Computed values

Compound; Symmetry; System; Method; Surface energy [J/m²]
Fe3Ni2Pd; Cmmm; (131) surface, ending in Fe3Ni2Pd over Fe3Ni2Pd; r2SCAN meta-GGA; 2.11